{"formula": "monoclinic Mg₃VO₄", "sg": "P2/c", "case": "(121)-oriented surface", "xc": "r2SCAN+U", "ionization energy [eV]": 2.50}
{"formula": "chalcopyrite BeSiN₂", "case": "(110)-oriented surface", "xc": "r2SCAN+rVV10", "ionization energy [eV]": 6.40}
{"formula": "orthorhombic TaMoO₄", "sg": "Cmmm", "case": "(100)-oriented surface", "xc": "r2SCAN+U", "ionization energy [eV]": 5.58}
{"formula": "wurtzite ZnS", "case": "(101̄0)-oriented surface", "xc": "r2SCAN+rVV10", "ionization energy [eV]": 6.24, "experimental value": "ZnS (phase not stated): ionisation energy = 7.5 eV (photothreshold)"}